First-principles data

Q: What does ωB97M-V/SMD//B3LYP-D4 give for the third transition state in the aqueous cleavage of the Si-Sn bond of SiH2(OH)-SnH3 (a cluster model of SiGeSn) by F⁻ (3 further explicit waters, etchant at 1 mol/L, associative path; at this point: H transfer)?
A: The net atomic charge of the silicon centre from intrinsic atomic orbitals is 1.42 e and the IAO charge q(Sn) of the leaving atom is 0.17 e.

Q: What does ωB97M-V/SMD//B3LYP-D4 give for the third transition state in the aqueous cleavage of the Si-Si bond of SiF3-SiH3 (a cluster model of silicon) by water (helped by NH3) (3 further explicit waters, etchant at 1 mol/L, associative path; at this point: 2 H transfers)?
A: The net atomic charge of the silicon centre from intrinsic atomic orbitals is 2.10 e and the IAO charge q(Si) of the leaving atom is -0.10 e.